Formula  Space group  Case  lab value  Functional  net spin moment [μB per atom]
CoCu$_2$  I4/mmm  (110) plane strained biaxially by +2%, remaining dimensions unchanged  -  DFT (PBEsol)  0.54
MnCo4Ni3  P-4m2  +1% uniaxial strain along [001]  -  DFT-LDA  1.34
V$_2$SSe$_3$  P3m1  (0001)-plane biaxial strain: -2%  -  DFT (PBE)  0.26
Ru$_3$MnO$_8$  C2/m  (001)-plane biaxial strain: +3%  -  DFT (PBE)  0.16
CdMnSe2  Cm  -  -  LAK  0.00
GdNi$_2$Ga$_3$  Cmcm  -  -  PBE+U  1.22
fcc Co  -  -  saturation moment per atom = 1.7 μB (close-packed cubic)  RPBE  1.69
CoPt  Pm$\bar{3}$m  -  CoPt (L1_0, P4/mmm): saturation moment per atom = 0.95 μB (sample only partially ordered, neutron diffraction)  SCAN  1.21
Cu3Au-type MnNi$_3$  -  (111)-plane biaxial strain: +1%  unstrained MnNi3 (Cu3Au type (L1_2), Pm-3m): saturation moment per atom = 1.02 μB  DFT (PBEsol)  1.15
manganese tungsten oxide MnWO4  P2/c  ferromagnetic  -  hybrid DFT (HSE06)  0.83
CoAg  P$\bar{6}$m2  -  -  PW91  0.87
TiTa$_3$O$_8$  P2/m  -  -  DFT (PBEsol)  0.05